DFT results

compound  system  theory  remark  result
low-density a-InGaZnO4 model with ρ = 5.24 g·cm⁻³  O atom (bonded to 4 In at 2.16 to 2.28 Å), sample 8, generated by quenching, no defect introduced  r2SCAN with semicore states  such values missed their lab check; a learned potential made the glass  nuclear quadrupole coupling constant C_Q of ¹⁷O 1.67 MHz
α-cristobalite SiO2(101) surface with 4.9 single silanol groups per nm²  surface Si atom (bonded to 3 O, and to O of the adsorbate; 1.9 Å below the adsorbate-free surface's top heavy atom) beside reacted COF2 (turned into CHF2O2 (with OH from the slab, on Si)), surface coverage 0.61 nm⁻²  PBEsol ΔSCF on r2SCAN+rVV10 geometries  its lab check passed, but had no case like this; other products may be lower  Si 2p3/2 BE (vs. E_vac of the adsorbate-free surface, one-point calibration to experiment) 108.62 eV; silicon 2p3/2 core-electron binding energy shift (ΔCEBE) from the same level in the substrate 0.21 eV